At the r2SCAN+rVV10 level, the reaction Hf(C2H5)* + 3 F* → Hf vacancy + HfF3(C2H5)(g) at a top Hf atom (originally bonded to 6 F) on HfF4(-111) facet (1.78 nm^2 surface supercell) (remark: not checked against measurements) shows a desorption energy of the etching product of 2.95 eV.
According to DFT-HSE06, osmium at the aluminum position in wurtzite aluminum nitride (P63mc) (charge +3, spin 1, about C3v symmetry, nucleus: N with 1 Os at 1.86 Å and 3 Al at 2.00 to 2.03 Å, 1.86 Å from the atom with the most spin, mean of 3 alike) has a smallest-magnitude principal value of the ¹⁴N hyperfine tensor of 0.44 MHz, a ¹⁴N A-tensor eigenvalue of intermediate magnitude of -4.43 MHz, a principal ¹⁴N hyperfine coupling constant of largest magnitude of 5.15 MHz and a core-polarization correction to the ¹⁴N Fermi-contact hyperfine coupling of -3.43 MHz.
According to HSEsol, the magnesium–hydrogen complex (Mg_Al–H_i) in rhombohedral perovskite lanthanum aluminate (lowest-energy structure taken separately for each charge) (remark: rough, as the host's stress is far from linear; not checked against measurements) has a shift per unit pressure of the (+1/0) defect level measured from the valence band edge, ET − EV of -6 meV/GPa and a d[EC − ε(+1/0)]/dP of -5 meV/GPa.
At the ωB97M-V without VV10//ωB97X-D3(BJ) level, gaseous Y(OAc)3 (name: tris(acetato)yttrium) shows a magnitude of the dipole moment of 0.05 D.
At the LAK on r2SCAN geometries level, an In atom (with a share of the trapped electrons; neighbours O at 2.13, 2.19 and 2.25 Å; nearest metal In at 2.90 Å; 4.35 Å from the defect) at interstitial H (charge -1; as a hydroxyl; nearest metals In at 2.6 Å, Zn at 2.6 Å, In at 2.7 Å, Ga at 2.8 Å and Ga at 3.0 Å) in amorphous In-Ga-Zn oxide (In:Ga:Zn = 3:2:1) (remark: such values missed their lab check, which had only other elements; a learned potential made the glass; it may ionize in a larger cell; metals trap two of the electrons, and in HSE06 such forms are almost never as stable as charge +1) shows a ¹¹⁵In quadrupolar coupling constant C_Q of -321 MHz and a quadrupolar asymmetry parameter ηQ of 0.70.
According to HISS, V_Ga near the interface of pseudomorphic Al0.5Ga0.5N on GaN(0001) (d = 6.2 Å from interface 1 into GaN, (0001) Ga-face of GaN abutting Al0.5Ga0.5N, NN: 4 N) (remark: one site in one model; the same calculation in HSE06 missed its lab check) has a (0/-1) charge transition level above the VBM of GaN of 1.80 eV, a (-1/-2) charge transition level above the VBM of GaN of 2.27 eV and a (-2/-3) charge transition level above the VBM of GaN of 2.70 eV.
According to DFT (LDA), Hf0.75Zr0.25O2 (polar orthorhombic Pca2₁) doped with Ba on 3.12% of the cation sublattice and charge-balanced by vacancies on 1.56% of O sites (cell relaxed to zero stress, single Hf23Zr8BaO63 SQS, all units switched together through Pbcm, oxygen penetrating the cation planes) (remark: the same calculation in r2SCAN+rVV10 missed its lab check; real films switch at far lower fields) has a homogeneous-switching coercive field from the path's steepest slope, forward of 19.6 MV/cm and an intrinsic Ec from the steepest slope of the path (backward) of 18.3 MV/cm.
According to r2SCAN with HSE06 band edges, tantalum at the indium position in InAlP2 (P-4m2) has a most positive thermodynamically stable charge state of 2 e and a minimum stable charge state of 0.00 e.
According to DFT-r2SCAN, P42/nmc tetragonal HfO2 containing 3.12% strontium and 6.25% niobium on the metal sites (stress-free, Hf29Nb2SrO64 SQS supercell, one configuration) (remark: not checked against measurements; the tetragonal cell is distorted, and is tetragonal only on average) has an average high-frequency dielectric constant ε∞ of 4.81.
At the TASK level, an O vacancy near the interface of Al2O3 on As-terminated In0.5Ga0.5As(001) (3.6 Å into the amorphous Al2O3 from interface 2, the lower As-terminated (001) face of In0.5Ga0.5As against Al2O3, at a site bonded to 3 Al) (remark: one site in one model; includes a wider rearrangement of the stack; not converged with the cell's size; a lower structure may be missing; the same calculation in HSE06 missed its lab check) shows a disproportionation energy U_eff for 2 D^q → D^(q+1) + D^(q−1), q = +1 of -1.43 eV.
According to ωB97M(2) with measured sublimation enthalpies, the reaction Pt(acac)2(g) + 2 AlH3(N(CH3)3)(g) → Pt(s) + 2 AlH2(acac)(g) + 2 N(CH3)3(g) + H2(g) (acac: acetylacetonate) (remark: the same calculation in ωB97M-V missed its lab check) has a ΔrH(298 K) of -3.82 eV.
At the DFT-HSE06 level, Zn-on-Al substitutional defect near the amorphous Al2O3/amorphous InGa3Zn2O8 heterointerface (within a-Al2O3, 0.2 Å beyond interface 2, first shell of 4 O) (remark: one site in one model; a metastable level; involves a charge at which the stack's own anions bond to each other; this method missed its lab check) shows a (+1/0) charge transition level above the VBM of amorphous InGa3Zn2O8 of 1.57 eV, a trap level (+1/0) below EC of a-InGa3Zn2O8 of 1.30 eV, a (+1/0) charge transition level above the VBM of amorphous Al2O3 of 1.19 eV and a trap level (+1/0) below EC of a-Al2O3 of 4.24 eV.